{"compound": "V_O–N complex near the a-HfO₂/a-InGaZn₄O₇ interface", "system": "1.8 Å deep in a-InGaZn₄O₇, measured from interface 1", "method": "TASK", "remark": "one site in one model; a metastable level in HSE06; the glass itself may hold the carrier; includes a wider rearrangement of the stack; its depth differs with its charge; the same calculation in HSE06 missed its lab check", "E_t − E_v (+2/+1), a-InGaZn₄O₇ [eV]": 1.37, "E_t − E_v (+1/0), a-InGaZn₄O₇ [eV]": 0.78}